A Ga atom (bonded to 5 O; to 6 O without the defect; 2.54 Å from the defect) at an O vacancy (charge 0; the missing O was bonded to 1 In, 2 Ga and 1 Zn; nearest metals In at 1.6 Å, Zn at 2.0 Å, Ga at 2.3 Å, Ga at 2.5 Å and Ga at 2.8 Å) in amorphous InGaZnO4 was studied in r2SCAN meta-GGA (remark: such values missed their lab check; a learned potential made the glass), where its C_Q(⁷¹Ga) equals -17.3 MHz and its quadrupolar asymmetry equals 0.85.